Computed values

monoclinic Fe₃CoSi₄ (No. 4)
functional: r²SCAN
remark: the magnetic order is undecided
maximum magnetic moment on an individual atom: 0.62 μB
saturation magnetization: 0.14 T
absolute spin polarisation at the Fermi level: 5 %
energy advantage of parallel spin alignment over the best alternative arrangement: 0.0 meV per magnetic atom

zinc blende indium monophosphide (No. 216)
functional: HSE06
hole density-of-states effective mass (HSE06): 0.88 m0
valence-band N_v*K* at the HSE06 level: 2.1
smallest principal hole effective mass (HSE06): 0.54 m0
m_h* in the heaviest direction (HSE06): 0.54 m0
smallest HSE06 direct gap between the top two valence bands near the band edge: 0.00 eV
assured hole complexity factor calculated with the HSE06 hybrid functional: 2.1

TiRhPt6BeSi (I4mm), (118) surface
functional: r²SCAN
surface energy γ: 2.06 J/m²

monoclinic CaAlNbO₅ (No. 9)
functional: at 0 K, r2SCAN
maximum r_ij^S: 88.27 pm/V
constant-strain EO figure of merit n³r in the most favorable direction: 744.3 pm/V
maximum clamped n³r/ε (ε along the applied field): 8.94 pm/V

rhombohedral PdPtF₆ (No. 148)
functional: r²SCAN
ΔH_f: -1.52 eV atom⁻¹

rhombohedral Mg₃MoO₆ (No. 146)
functional: HSE06
net magnetization: 0.00 μB per atom

tetragonal YCoC (No. 131)
functional: r²SCAN
maximum magnetic moment on an individual atom: 1.38 μB
saturation magnetization: 0.00 T
absolute spin polarisation at the Fermi level: 0.00 %
energy advantage of parallel spin alignment over the best alternative arrangement: -67 meV per magnetic atom

rhombohedral Cu₃AuBe₄ (No. 146)
functional: r²SCAN
K_0: 151 GPa

ilmenite cadmium metastannate, wavelength: 355, thickness: 2000, diameter: 80, bias: 5, gap: HSE06, bands: semilocal, shift: -0.7
functional: AMSET (on r2SCAN's bands)
remark: with an input set by hand
electron mobility in the photodiode: 241.2 cm²/(V s)
photodiode hole mobility μ_h: 5.2 cm²/(V s)

CoSbS (Pbca), temperature: 900, bands: hse06, carriers: electrons, doping: 19
functional: r2SCAN's bands fitted to HSE06's (with spin-orbit coupling)
E_g used (HSE06+SOC): 1.32 eV

monoclinic Cs₂La₂(SeO₃)(TeO₃)I₄ (No. 6), temperature: 300
functional: Boltzmann equation in r2SCAN
r2SCAN Boltzmann-equation mean phonon linewidth relative to frequency at 300 K: 9.30 %

cubic ordered Hf₀.₂₅Ti₀.₇₅N (No. 221)
functional: PBEsol
logarithmically averaged phonon energy ħω_log: 30.3 meV
London penetration depth λ_L in the clean limit: 34 nm
clean-limit coherence length: 53 nm
superconducting gap variation over the Fermi surface: 38 %
product λ⟨ω²⟩ of EPC constant and mean square phonon frequency: 1122 meV²

Th2InN (P4/nmm)
functional: r²SCAN
D_calc: 9.53 g/cm³
cohesive energy E_c: 5.76 eV atom⁻¹
D(E_F): 0.446 per eV per atom

orthorhombic HfSi₂ (hafnium disilicide) (No. 70)
functional: PBEsol
net magnetization: 0.00 μB per atom

TbScSe2 (C2/m)
functional: r²SCAN
K_0: 87 GPa

tetragonal Co₂Ti₁₀N₅TeI₂ (No. 115)
functional: r²SCAN
ΔH_f: -1.23 eV atom⁻¹